Computed values

Si–Si bond hydrolysis by liquid water at the (100)-like SiF₂-Si edge site of the H-terminated Si10 cage cluster, 3 additional explicit water molecules, pure water, associative mechanism by ωB97M-V/SMD//B3LYP-D4 (remark: this method missed its lab check) -> Gibbs free energy of the reactant complex relative to the separated reactants at 25 °C 25.6 kJ/mol, G_rel of the Si–O bond-forming, H-transfer transition state TS1 (25 °C, zero at separated reactants) 43.1 kJ/mol, free-energy difference at 25 °C (first intermediate, an adduct, minus separated reactants) 26.7 kJ/mol, relative Gibbs energy of TS2 (Si-Si cleavage, 25 °C, separated reactants = 0) 53.6 kJ/mol, Gibbs free energy of the second intermediate (bond cleaved, new group on the central atom) relative to the separated reactants at 25 °C 46.3 kJ/mol, ΔG(TS3, 2 H transfers) vs. separated reactants at 25 °C 52.3 kJ/mol
*CH₃CH₂CO + *O → *CH₃CHCO + *OH on Co(0001) by optB88-vdW//rev-vdW-DF2 (remark: the same calculation in rev-vdW-DF2 missed its lab check) -> activation barrier with respect to the separately adsorbed reactants 1.24 eV
MoI3 adsorbed on Si-terminated tetragonal MoSi2(112) by rev-vdW-DF2 -> nearest surface Si distance from adsorbate Mo 2.49 Å, shortest Mo_ads–Mo_surf distance 3.18 Å, nearest surface Si distance from adsorbate I 2.60 Å, maximum Mo–I bond distance in the adsorbate 3.11 Å
Sr-Zr co-doped wurtzite GaN with 12.5% Sr and 12.5% Zr on the cation sites, fully relaxed, single Ga₃₆Sr₆Zr₆N₄₈ SQS, single domain by r2SCAN+rVV10 (remark: not checked against measurements) -> elastic modulus C11 247 GPa, elastic modulus C12 121 GPa, elastic modulus C13 105 GPa, elastic modulus C33 253 GPa, elastic modulus C44 63 GPa
free-standing Hf₀.₅Zr₀.₅O₂ slab (parent phase: polar orthorhombic Pca21, orientation: (001), cation layers: 6), polar axis c, Hf and Zr in alternate planes, at +1.5% biaxial strain, with 1 × (OH⁻ added on the positive face and H⁺ added on the negative face) per 27 Å² cell by r2SCAN+rVV10 (remark: not checked against measurements) -> mean Bader charge of the cations in cation layer 1 from the face the polarization points toward 2.63 e, mean Bader charge of the cations in cation layer 2 from the face the polarization points toward 2.67 e, mean Bader charge of the cations in cation layer 3 from the face the polarization points toward 2.68 e, mean Bader charge of the cations in cation layer 4 from the face the polarization points toward 2.67 e, mean Bader charge of the cations in cation layer 5 from the face the polarization points toward 2.67 e, mean Bader charge of the cations in cation layer 6 from the face the polarization points toward 2.62 e
O2 adsorbed on bare bixbyite Y2O3(111), coverage 0.52 per nm², intact by r2SCAN+rVV10 -> distortion energy of the surface on adsorption 0.03 eV, E(adsorbate in adsorbed geometry) − E(relaxed free adsorbate) 0.02 eV, ΔE_int of the deformed adsorbate and slab -0.39 eV, nonlocal correlation contribution to the adsorption energy (dispersion) -0.13 eV, change in zero-point energy upon adsorption 0.02 eV, top harmonic vibrational wavenumber of the adsorbate 1427 1/cm
gas-phase reaction Hf(NMe2)4(CO) → Hf(NMe2)4 + CO by PBE0-D3(BJ) -> R(Hf-C_LG) in the reactant, LG = leaving group 2.548 Å, summed Wiberg-Mayer bond order to the departing ligand 0.28, relaxed force constant (1/compliance constant) of the scissile bond 30 N/m, net Bader charge on the leaving group in the reactant -0.09 e, vertical electronic dissociation energy (unrelaxed fragments) 39 kJ/mol
OH-terminated amorphous Al₂O₃ (7.2 OH nm⁻²), reaction Ru(chd)(CO)3 → Ru(chd)(CO)2* + CO (Ru(chd)(CO)3 = tricarbonyl(1,3-cyclohexadiene)ruthenium), 1.11 nm² surface unit cell, gas-phase pressure of 10 Pa by transition-state theory on r2SCAN+rVV10 (remark: this method missed its lab check on sticking probabilities; one patch of a glass that a learned potential made; other bonds change too; the slab has a lower form) -> Arrhenius activation energy for reaction from the adsorbed state (250 °C) 1.48 eV, log10 A (s⁻¹), reaction from the adsorbed state, 250 °C 13.4, log10 of the rate constant from the adsorbed state in s⁻¹ at 250 °C -0.9, log10 of the rate constant of the reverse reaction in s⁻¹ at 250 °C 7.0, base-10 logarithm of the reactive sticking coefficient, 250 °C -11.2
non-crystalline Al₂O₃ layer over a non-crystalline InGaZnO₄ underlayer, added F atom (bonded to 2 Al at 1.83 to 1.98 Å with an angle of 134°; 0.1 Å into the amorphous Al2O3 from the interface) at an O vacancy with added 2 F (charge 0; 0.5 Å into the amorphous Al2O3 from the interface) in a stack by r2SCAN ΔSCF on HSE06 geometries (remark: atoms' shifts narrowly missed their lab check; one small model of the interface; includes a wider rearrangement of the stack; atoms move off their sites) -> F 1s binding energy relative to the valence band maximum of amorphous InGaZnO₄, calibrated to one measured peak 684.04 eV
*CHC + *O → *C2 + *OH on Ni(111) by harmonic transition-state theory on r2SCAN+rVV10//rev-vdW-DF2 (remark: the same calculation in rev-vdW-DF2 missed its lab check on barriers) -> log10 of the forward rate constant in s⁻¹ at 200 °C, per site at unit coverages -0.4, log10 of the forward rate constant in s⁻¹ at 300 °C, per site at unit coverages 2.0, log10 of the forward rate constant in s⁻¹ at 400 °C, per site at unit coverages 3.8, log10 of the reverse rate coefficient in s⁻¹ per surface site at 300 °C, for unit coverages of the reacting species 5.8
gas-phase ion-pair formation e⁻ + tBuF → tBu⁺ + F⁻ + e⁻, parent molecule: tert-butyl fluoride by CCSD(T)//ωB97X-D3(BJ) (remark: not checked against measurements) -> 0 K thermochemical limit for the reaction 8.44 eV
gaseous MoCpH2, name: (cyclopentadienyl)dihydridomolybdenum by PBE0-D3(BJ)//ωB97X-D3(BJ) -> electronic energy difference E(doublet) − E(quartet) 0.23 eV